DFT-r2SCAN predicts that the point defect In_Si in 3C-silicon carbide [F-43m] (charge state -1) has an In off-centering distance d_off of 0.00 angstrom.